{"formula": "ScYAl₂O₆", "sg": "P3̄m1", "xc": "PBEsol", "volume [Å³/atom]": 11}
{"formula": "CoNi₃Si₈", "sg": "R3̄m", "xc": "MACE-MPA-0 (machine-learned potential)", "volume [Å³/atom]": 13}